formula; case; method; remark; result
a-InZnO (In:Zn = 2:1); In atom (bonded to 6 O at 2.07 to 2.27 Å), pristine, quenched model 5; HSE06 on r²SCAN geometries; "such values missed their lab check, which had only other elements; a learned potential made the glass"; ¹¹⁵In quadrupolar coupling constant C_Q -238 MHz
Ga2O3 in the amorphous state; "H atom (of a hydroxyl; nearest O at 0.985 and 1.76 Å; its O has Ga at 1.89 Å (which has 4 O), Ga at 2.05 Å (5 O)) at interstitial H (charge -1; as a hydroxyl; nearest metals Ga at 2.3 Å, Ga at 2.3 Å, Ga at 2.4 Å, Ga at 2.5 Å and Ga at 2.9 Å)"; HSE06 on r²SCAN geometries; "such values missed their lab check, which had only other elements; a learned potential made the glass; metals trap two of the electrons; includes a lasting rearrangement of the glass"; "²H C_Q 0.225 MHz; quadrupolar asymmetry 0.12"
Cd(OH)(H2O)2–SeH in an aqueous environment; pre-attack state, target bond denoted by the dash; ωB97M-V/SMD//B3LYP-D4; -; "Wiberg bond index (WBI) for the Cd-Se bond to the departing group 0.45; IAO charge on the central Cd atom 1.43 e; IAO atomic charge on the departing Se atom -0.75 e; E(HOMO) -8.669 eV; lowest virtual orbital energy ε_L (possibly a diffuse state) 0.510 eV"
[Ce(C2H6O7P2)(OH)(H2O)5]⁺ cation in water; "dodecahedral, singlet, ligand bound by 2 phosphoryl O, protonated at alcohol O and phosphoryl O ×2; ligand, in any protonation state: 1-hydroxyethane-1,1-diphosphonate"; B3LYP-D4/C-PCM with no outer waters; -; "bond distance d(O–H) for the H with the most positive atomic charge 0.971 angstrom; zero point energy E_ZP 630.0 kJ mol⁻¹; ligancy of Ce 8"